First-principles data

| compound | space group | system | method | remark | result |
|---|---|---|---|---|---|
| Zn3Al2Si3N8 | Pm, no. 6 | C_N defect (site 6 of 8), sublattice concentration 1/16 | PBEsol | - | substitution energy 1.5 eV |
| MgYHgTl | F-43m, no. 216 | V_Mg^{×} defect, supercell size: 32 atoms, reference: pure elements | r2SCAN-L | doubtful: it includes the strain energy of another functional's geometry | formation energy 0.9 eV |
| inverse Heusler Fe2CoSi | F-43m | (110) surface, 3.9 Å film | r2SCAN | - | mean distance to the nearest neighbour 2.372 Å; distance between the film's outermost nuclei 2.295 Å; shortest distance between two atoms 2.355 Å |
| RuWO5 | Pmma | (110) surface, 4.0 Å film | HSE06 | - | calculated band gap 0.0 eV |